First-principles data

Crystal  Case  Functional  Remark  Result
α-cristobalite SiO₂(101) surface with 4.9 single silanol groups per nm²  Ru atom (in CHO2Ru; bonded to 2 O, and to 2 O of the surface) of the adsorbed product of the step O-Ru(C5H5)* + HCOOH → O-Ru(O2CH)* + CpH (earlier: RuCp2 binds at O-H and loses Cp as CpH), coverage = 0.61/nm2  r²SCAN ΔSCF on r²SCAN+rVV10 geometries  not checked against measurements; the product may have lower forms; about the mean of a spin-split line; less sure for a transition metal in a compound  core-level Ru 3d5/2 binding-energy shift (relative to Ru bonded to 10 C in gaseous RuCp2) 1.97 eV; initial-state part of the Ru 3d5/2 shift (relative to Ru bonded to 10 C in gaseous RuCp2) 1.62 eV; final-state (screening) part of the Ru 3d5/2 shift (relative to Ru bonded to 10 C in gaseous RuCp2) 0.35 eV
bare HfO₂(1̄11) slab of the monoclinic polymorph  reaction Zr(NMe2)4 → Zr(NMe2)3* + NMe2* (dissociative adsorption), 1.31 nm² slab cell  RPBE//r²SCAN+rVV10  not checked against measurements; other bonds change too  overall reaction energy, from the separated reactants to the product 0.78 eV